First-principles data

[optB88-vdW//r2SCAN+rVV10] Pt (111), bare, reaction HfCl4 → HfCl3* + Cl* at a full inhibitor layer of acetic acid (bound by AcOH → C2H3O2* + ½ H2; 7.2 per nm²), cell footprint 1.67 nm² (remark: not checked against measurements; a higher saddle may lie on the way; from a constrained structure, not a true saddle; includes a rearrangement of the surface; the inhibitors move aside, over an unknown barrier; the top may be a constrained point on the way into the layer): apparent activation energy relative to the separated reactants = 0.07 eV, ΔETS, inhibited minus uninhibited surface, each at its best site = 1.30 eV
[r2SCAN molecular dynamics] initially clean Si(100)-p(2×2) (asymmetric dimers) with 0.8 HF/nm² added, recoil ejection of F from the surface, momentum imparted along the outward normal to the topmost atom, F, held to the surface by 1 F-Si bond, 1.18 nm² surface cell at 0 K (remark: not checked against measurements): estimated kinetic energy remaining in the outward motion of F once free of the surface, given a recoil of 6.822 eV = 0.16 eV, estimated kinetic energy remaining in the outward motion of F once free of the surface, given a recoil of 8.409 eV = 2.04 eV
[transition-state theory on optB88-vdW//r2SCAN+rVV10] amorphous Al₂O₃ with 7.2 OH per 100 Å² of surface, reaction O-H* + Ru(EtCp)2 → O-Ru(EtCp)* + EtCpH (Ru(EtCp)2 = bis(ethylcyclopentadienyl)ruthenium) at a full inhibitor layer of acetic acid (bound by AcOH + OH* → C2H3O2* + H2O; 5.4 per nm²), at a gas pressure of 10 Pa, in a 1.11 nm² simulation cell (remark: not checked against measurements; crowded by its periodic images; from a constrained structure, not a true saddle; one patch of a glass that a learned potential made; the final products' energy is unknown; the reference layer relaxed to a lower form; the slab has a lower form; with estimated vibrations): log₁₀ of the net reaction rate per surface site (s⁻¹) at 150 °C, side reactions ignored = -62.4, log₁₀ of the net reaction rate per surface site (s⁻¹) at 250 °C, side reactions ignored = -50.9, log₁₀ of the net reaction rate per surface site (s⁻¹) at 350 °C, side reactions ignored = -43.2
[harmonic transition-state theory on optB88-vdW//rev-vdW-DF2] CHOH* dissociation into CH* and OH* on Cu(111) (remark: the same calculation in rev-vdW-DF2 missed its lab check on barriers): log10 of the rate constant of the forward reaction in s⁻¹ at 200 °C = 3.1, log10 of the rate constant of the forward reaction in s⁻¹ at 300 °C = 4.8, log10 of the rate constant of the forward reaction in s⁻¹ at 400 °C = 5.9, log10(k_rev/s⁻¹) at 300 °C, per site at unit coverages = 3.5